Computed values

When Al4Co2Ni in No. 166 is calculated with r2SCAN, the density of electronic states g(E) within roughly 0.2 eV on either side of the Fermi level is 0.411 states/eV per atom, the G_Hill is 100.9 GPa, the E_VRH is 249.9 GPa, the elastic tensor component C11 is 309.1 GPa, the elastic tensor component C12 is 97.00 GPa and the elastic tensor component C13 is 86.47 GPa.